Formula, Space group, System, Theory, Remark, Result
Ti6ZrN7, I4/mmm, -, DFT-HSE06, -, density of states within about 0.4 eV of the Fermi level 0.327 states/eV per atom
BiSr4P2, I-42d, -, DFT-PBEsol, -, density of states within about 0.4 eV of the Fermi level 0.733 states/eV per atom
Co5Rh4, I4/mmm, -, DFT-PBEsol, -, energy of formation 0.08 eV per atom
AlFe3V2, P4/mmm, -, DFT-PBEsol, -, bulk modulus 229 GPa
Cd3Zn5Te8, R3m, "neutral Te vacancy (site 2 of 8), 48-atom cell, from the pure elements", PET-OMat-S+D3(BJ) (machine-learned potential), -, defect formation energy 2.70 eV
ZnVSrF6, P312, -, DFT-PBEsol, -, shear modulus (Hill average) 21.87 GPa; Young's modulus (Hill average) 59.55 GPa; elastic constant C11 103.6 GPa; elastic constant C12 66.54 GPa; elastic constant C13 59.57 GPa; elastic constant C33 78.37 GPa
Al2InScN4, Pmm2, "neutral indium vacancy (V_In), 32-atom host supercell", WC, doubtful, net spin moment of the cell 0.276 μB; largest spin moment on one atom 0.018 μB
Zn3Y2Mg, P-3m1, "substitutional titanium impurity at the yttrium site (Ti_Y) (site 3 of 3), substituted fraction x = 1/12", DFT-r2SCAN, -, substitution energy 0.86 eV
TiTaV2O6, R3, "neutral Li interstitial, 40-atom cell", DFT (LDA), -, density of states within about 0.4 eV of the Fermi level 0.549 states/eV per atom; spin polarisation near the Fermi level 29.83 %; net spin moment of the cell 15.75 μB; largest spin moment on one atom 1.869 μB
perovskite YGaO3, Pnma, -, DFT-PBEsol, -, theoretical band gap 3.98 eV
Pd8Si, I4/mmm, -, PET-MAD-S 1.6 (machine-learned potential), -, energy of formation -0.20 eV per atom
MnCu4TeSe3, Cm, -, PBEsol+DMFT, -, theoretical band gap 0.00 eV